| crystal | space group | system | theory | result |
|---|---|---|---|---|
| Pb₂CGe | P3m1, No. 156 | - | DFT-LDA | c13 39.94 GPa; c33 131.7 GPa; c44 27.34 GPa; νH 0.309; aggregate compressional wave velocity VP 3.385 km/s; polycrystalline transverse sound velocity 1.780 km/s |
| ScGe₂SbSe₅ | P3m1, No. 156 | - | DFT-LDA | c13 30.59 GPa; c33 81.91 GPa; c44 33.86 GPa |
| KMgScN₂ | P-4m2, No. 115 | - | GGA-PBEsol | c13 9.78 GPa; c33 68.70 GPa; c44 4.03 GPa; νH 0.300 |
| CsSr₂AsCl₂ | P-6m2, No. 187 | - | GGA-PBEsol | c13 12.27 GPa; c33 51.61 GPa; c44 11.64 GPa |
| BAl₃P₂As₂ | P3m1, No. 156 | - | optB88-vdW | c13 35.77 GPa; c33 201.5 GPa; c44 40.41 GPa; νH 0.245; empirically estimated Vickers hardness 7.582 GPa; aggregate compressional wave velocity VP 6.855 km/s |
| Sc₂LaAlO₆ | R3, No. 146 | - | GGA-PBE | c13 93.28 GPa; c33 228.8 GPa; c44 54.87 GPa; νH 0.318; aggregate compressional wave velocity VP 7.080 km/s; polycrystalline transverse sound velocity 3.661 km/s |
| AuAlS2 | P63/mmc | - | PBEsol+D3 | c13 54.93 GPa; c33 373.4 GPa; c44 0.59 GPa; νH 0.395; aggregate compressional wave velocity VP 4.298 km/s; polycrystalline transverse sound velocity 1.788 km/s |
| In₂Ga₃AlN₆ | P3m1, No. 156 | - | GGA-PBEsol | c13 96.33 GPa; c33 337.8 GPa; c44 64.28 GPa; νH 0.293; empirically estimated Vickers hardness 12.10 GPa; aggregate compressional wave velocity VP 6.714 km/s |
| gamma-TiAl | - | - | DFT-LDA | c13 98.11 GPa; c33 185.7 GPa; c44 125.9 GPa |
| MoAs | I4₁md, No. 109 | in the unit cell of NbAs | GGA-PBEsol | c13 98.19 GPa; c33 197.1 GPa; c44 76.17 GPa |
| Al₃PAs₂ | P3m1, No. 156 | - | RPBE | c13 32.89 GPa; c33 139.5 GPa; c44 36.95 GPa; νH 0.247; empirically estimated Vickers hardness 6.294 GPa; aggregate compressional wave velocity VP 6.292 km/s |
| Au₃La | P4/mmm, No. 123 | - | GGA-PBEsol | c13 95.78 GPa; c33 128.7 GPa; c44 22.10 GPa; νH 0.415; aggregate compressional wave velocity VP 3.050 km/s; polycrystalline transverse sound velocity 1.164 km/s |